First-principles data

Task: estimate the HISS result for N_O in low-density a-InGaZnO$_{4}$ (5.53 g/cm³) (O position, pre-defect bond distances (Å): 1.83 (Ga), 1.98 (Zn), 2.16 (In), 2.49 (Zn), E$_{C}$ − E$_{F}$ = 0, ref. ½N$_{2}$ and ½O$_{2}$) (remark: a learned potential made the glass; not checked against measurements, and a related check on crystals missed; a single hole may be bound too weakly; one site in one model).
Answer: formation energy in charge state 0 4.63 eV

Q: What does HSE06//r²SCAN+rVV10 give for the removal of one surface atom as GeBr(g) on Si$_{0.5}$Ge$_{0.5}$(100)(2×1) with one H per dimer atom, after H-to-Br exchange of 4.9 H/nm² (cell area 1.23 nm²) (remark: not checked against measurements; an upper bound; one random arrangement of the alloy)?
A: The ΔE$_{rem}$ (minimum over sites found, any ligands supplied by the surface) is 4.80 eV.

Q: What does HSE06-D3//r²SCAN+rVV10 give for SiH$_{3}$ adsorption on Si(100)-2×1 with a single Cl on each atom of every dimer (adsorbed as the whole molecule, 0.85 per square nanometre) (remark: not checked against measurements; a self-trapped state could be lower; the gap nearly closes, so it's sensitive to the cell and method; at best metastable, as a reacted form is lower in r2SCAN+rVV10)?
A: The adsorbate binding energy E$_{b}$ (more negative = stronger binding) is -0.58 eV.

Task: estimate the HSE06 on r²SCAN geometries result for an O atom (bonded to 3 In; to 4 In without the defect; 1.48 Å from the defect) at an O vacancy (charge +2; the missing O was bonded to 4 In; nearest metals In at 2.2 Å, In at 2.3 Å, In at 2.3 Å, In at 2.7 Å and In at 3.6 Å) in amorphous In2O3 (remark: such values missed their lab check; a learned potential made the glass; includes a lasting rearrangement of the glass).
Answer: ¹⁷O quadrupolar coupling constant C_Q 3.66 MHz

Task: estimate the PBEsol ΔSCF on r²SCAN+rVV10 geometries result for a surface Hf atom (bonded to 6 O, and to N of the adsorbate; 1.8 Å below the adsorbate-free surface's top heavy atom; one of 2 alike) beside the adsorbed product of the step O-H* + Mo(NtBu)2(NMe2)2 → O-Mo(NtBu)2(NMe2)* + HNMe2 on hydroxylated (-111) surface of monoclinic HfO$_{2}$ with 2.3 terminal and 2.3 bridging OH groups per nm² (surface coverage 0.76 nm⁻²) (remark: its lab check passed, but had no case like this; the product may have lower forms; less sure for a transition metal in a compound).
Answer: Hf 4f7/2 CLS relative to the substrate component 0.01 eV

Task: estimate the scalar-relativistic PBE0 result for an isolated neutral Cs–Pb atom pair (lowest electronic state found, head-on collision, vs. center-of-mass energy) (remark: not checked against measurements).
Answer: classical turning point at 300 eV 1.063 Å, classical turning point at 1000 eV 0.794 Å and classical turning point at 3000 eV 0.581 Å

Task: estimate the r²SCAN+rVV10 result for the reaction [C5H7O2]* + WF6 → F* + [C5H7O2]WF5 at a full inhibitor layer of acetylacetone (enol) (bound by Hacac + NH2* → C5H7O2* + NH3; 3.4 per nm²), less one molecule per cell, on amorphous Si3N4 with 4.3 NH2 and 4.3 NH per nm² (1.16 nm² cell) (remark: not checked against measurements; its edge-sharing tetrahedra may be unusually reactive; one patch of a glass that a learned potential made; the slab has a lower form).
Answer: ΔE, separated reactants → adsorbed products -0.12 eV and ΔE$_{rxn}$ (separated reactants → separated products) -0.23 eV

Task: estimate the DFT (PBEsol) result for lanthanum-doped wurtzite Al$_{0.75}$Sc$_{0.25}$N (16.7% of cation sites) (fully relaxed Al$_{28}$Sc$_{12}$La$_{8}$N$_{48}$ supercell, one special quasi-random structure).
Answer: ε$_{11}$^S (static, ⊥ c) 13.44 and ε$_{∥}$(0) for E ∥ c at fixed strain 17.01

Task: estimate the optB88-vdW//rev-vdW-DF2 result for an adlayer of dmbd on Ru(0001) (1.59 nm² cell, dmbd: 2,3-dimethylbutadiene) (remark: not checked against measurements).
Answer: integral adsorption energy per adsorbate at 0.6 nm⁻² (negative if bound) -2.35 eV, integral adsorption energy per adsorbate at 1.3 nm⁻² (negative if bound) -2.26 eV, integral adsorption energy per adsorbate at 1.9 nm⁻² (negative if bound) -2.20 eV and integral adsorption energy per adsorbate at 2.5 nm⁻² (negative if bound) -2.07 eV

Task: estimate the LAK + Landauer transport result for Cu at the Σ9 (221)[1-10] symmetric tilt grain boundary in fcc Rh (substitutional (Rh replaced), solute loading 1.15 atoms per nm²) (remark: the same calculation in r2SCAN missed its lab check on pure metals' clean boundaries; may not be converged).
Answer: solute-induced increase in specific grain boundary resistance 0.050 fΩ m², RA product 0.446 fΩ m², R̄ 50.4 % and ballistic Landauer conductance per unit area 1.128 ×10¹⁵ S/m²

Task: estimate the r²SCAN+rVV10 result for NH3 adsorbed on amorphous Al2O3 with 7.2 OH per nm² (coverage 0.90 per nm², intact) (remark: one small patch, and a learned potential made the glass; the surface is metastable, as it has a lower form).
Answer: shortest bond from adsorbate N to surface Al 2.04 Å and largest Δr(N–H) upon adsorption 0.003 Å

Task: estimate the PBEsol on r²SCAN+rVV10 geometries result for the 6-cation-layer rutile (P42/mnm) SnO$_{2}$(100) slab in vacuum ((2×1) cell, NH-for-O substitution at a coverage of 2 per 30 Å² on each side) (remark: not checked against measurements; sensitive to the arrangement of H).
Answer: absolute difference in E$_{vac}$ between the top and bottom surfaces 1.00 eV